Simulation summary

a-InGaO (In:Ga = 3:1), O atom (bonded to 3 In at 2.12 to 2.21 Å), quenched structure 8, no defects
functional: LAK on r2SCAN geometries
remark: such values missed their lab check; a learned potential made the glass; the sign means little, as η is near 1
¹⁷O NMR quadrupolar coupling parameter C_Q: 1.86 MHz

amorphous In-Ga-Zn-O (In:Ga:Zn = 1:4:1), O atom (bonded to 1 In, 1 Ga and 1 Zn at 1.86 to 2.11 Å), quenched structure 8, no defects
functional: r2SCAN with semicore states
remark: such values missed their lab check; a learned potential made the glass
¹⁷O NMR quadrupolar coupling parameter C_Q: 4.14 MHz